{"compound": "BaMgInSn2", "space_group": "I-4m2", "method": "DFT-HSE06", "ΔHf [eV atom⁻¹]": -0.5}
{"compound": "MoSSe", "space_group": "Pnma", "method": "r²SCAN-L", "remark": "doubtful: it includes the strain energy of another functional's geometry", "ΔHf [eV atom⁻¹]": -0.4}
{"compound": "InSnS3", "space_group": "No. 162", "method": "BEEF-vdW", "ΔHf [eV atom⁻¹]": -0.4}
{"compound": "Ta10VMo", "space_group": "No. 12", "method": "PET-OMat-S (machine-learned potential)", "ΔHf [eV atom⁻¹]": 0.0}
{"compound": "CoAl2", "space_group": "No. 225", "method": "DFT-HSE06", "ΔHf [eV atom⁻¹]": -0.1}
{"compound": "Y2In3Ga3Sb8", "space_group": "No. 156", "method": "DFT-r2SCAN", "ΔHf [eV atom⁻¹]": -0.3}
{"compound": "CaCoSn", "space_group": "No. 129", "method": "DFT-HSE06", "ΔHf [eV atom⁻¹]": -0.5}
{"compound": "V3AuCu", "space_group": "No. 107", "method": "r²SCAN+SOC", "ΔHf [eV atom⁻¹]": -0.1}
{"compound": "Y3CuAl5", "space_group": "No. 189", "method": "SCAN+rVV10", "ΔHf [eV atom⁻¹]": -0.6}
{"compound": "InAl4P2N3", "space_group": "R3m", "method": "PET-OMat-S (machine-learned potential)", "ΔHf [eV atom⁻¹]": -0.6}
{"compound": "Ca2AsSb2", "space_group": "Immm", "method": "MACE-MPA-0 (machine-learned potential)", "ΔHf [eV atom⁻¹]": -0.7}
{"compound": "AgAuSn", "space_group": "No. 107", "method": "r²SCAN+rVV10", "remark": "doubtful: it includes the strain energy of another functional's geometry", "ΔHf [eV atom⁻¹]": 0.0}
{"compound": "indium vanadate", "space_group": "No. 88", "method": "DFT-r2SCAN", "ΔHf [eV atom⁻¹]": -2.2}
{"compound": "HfNi2Ge", "space_group": "No. 194", "method": "LAK", "remark": "doubtful: it includes the strain energy of another functional's geometry", "ΔHf [eV atom⁻¹]": -0.5}
{"compound": "TaNbN2", "space_group": "P31m", "method": "DFT-PBEsol", "ΔHf [eV atom⁻¹]": -1.3}
{"compound": "CdPb4SSe4", "space_group": "No. 119", "method": "DFT-PBEsol", "ΔHf [eV atom⁻¹]": -0.3}
{"compound": "NaCd2GaSe2S2", "space_group": "No. 42", "method": "N12", "remark": "doubtful: it includes the strain energy of another functional's geometry", "ΔHf [eV atom⁻¹]": -0.7}
{"compound": "SrCaF2Br2", "space_group": "No. 2", "method": "DFT-PBEsol", "ΔHf [eV atom⁻¹]": -3.1}
{"compound": "InGa4N4Sb", "space_group": "No. 8", "method": "DFT-PBEsol", "ΔHf [eV atom⁻¹]": -0.1}
{"compound": "TaPt3", "space_group": "No. 221", "method": "DFT-r2SCAN", "ΔHf [eV atom⁻¹]": -0.6}
{"compound": "MnGe4S2Se3", "space_group": "No. 160", "method": "PET-OMat-S (machine-learned potential)", "remark": "not the ground state", "ΔHf [eV atom⁻¹]": -0.3}
{"compound": "Zr2NiGe", "space_group": "No. 11", "method": "DFT-HSE06", "ΔHf [eV atom⁻¹]": -0.7}
{"compound": "ScSnSbTe4", "space_group": "No. 160", "method": "rev-vdW-DF2", "ΔHf [eV atom⁻¹]": -0.6}
{"compound": "silver gallium sulfide", "space_group": "No. 9", "experiment": "AgGaS2 (I-42d): formation enthalpy -302.8 kJ/mol (298 K, EMF)", "method": "PET-OMAD-S (machine-learned potential)", "ΔHf [eV atom⁻¹]": -0.5}
{"compound": "In3AlGa2P6", "space_group": "C2/m", "method": "PET-OMAD-S (machine-learned potential)", "ΔHf [eV atom⁻¹]": -0.1}
{"compound": "In4AlAs5", "space_group": "No. 119", "method": "GAM", "ΔHf [eV atom⁻¹]": 0.0}
{"compound": "Ge3Sn5", "space_group": "No. 215", "method": "DFT-PBEsol", "ΔHf [eV atom⁻¹]": 0.0}
{"compound": "Ru2GeSi", "space_group": "No. 225", "method": "DFT (LDA)", "ΔHf [eV atom⁻¹]": -0.5}
{"compound": "WNbC2", "space_group": "No. 160", "method": "DFT-r2SCAN", "ΔHf [eV atom⁻¹]": -0.3}
{"compound": "FePtAl2", "space_group": "No. 123", "method": "mBEEF", "ΔHf [eV atom⁻¹]": -0.8}
{"compound": "Sn3Si5GeC3", "space_group": "No. 8", "method": "DFT-r2SCAN", "ΔHf [eV atom⁻¹]": 0.4}
{"compound": "Y2AgSn", "space_group": "No. 225", "method": "AM05", "ΔHf [eV atom⁻¹]": -0.6}